r²SCAN+rVV10 with HSE06 band edges predicts that Pnma SrZnO2(001) on Fm-3m K2PdCl6(111) has an Ev(film) - Ev(substrate) of 0.80 eV and an Ec(film) - Ec(substrate) of 2.52 eV.

r2SCAN gives a RhGa contact on ZnO(0001) an interfacial energy σ of 1.50 J m-2.

r²SCAN+rVV10 gives a vertical ZrSSe/WTeS heterostructure of monolayers an interlayer binding energy per unit area of 15.70 meV/Å², a d_interlayer of 3.364 Å and an interfacial dipole step ΔV of 0.043 eV.

r²SCAN+rVV10 gives HoRh(110) [Pm-3m] deposited on PbTiO₃(100) [P4mm] (remark: this method failed a lab check: work of separation) an ideal work of separation of 1.91 J m-2.